First-principles data

tetragonal PdGaAl (space group I4mm, no. 107) / DFT-r2SCAN / Re εr at 633 nm wavelength -0.60 / imaginary part of the relative permittivity at 633 nm 19
monoclinic Sr2CeThAs4 (space group P2/m, no. 10) / r²SCAN+rVV10 / formation energy relative to the convex hull 1 meV atom⁻¹ / cohesive energy of the solid 4.92 eV/atom / calculated density 6.09 g/cm³ / ΔEf with SOC -1.567 eV/atom
tetragonal RuIr8 (space group I4/mmm, no. 139) / DFT-r2SCAN / stiffness coefficient c11 724 GPa / stiffness coefficient c12 157 GPa / stiffness coefficient c13 246 GPa / stiffness coefficient c33 636 GPa / stiffness coefficient c44 285 GPa / stiffness coefficient c66 194 GPa
tetragonal CaScAgAu (space group P4mm, no. 99) / DFT-r2SCAN / Re εr at 633 nm wavelength -5.8 / imaginary part of the relative permittivity at 633 nm 8.9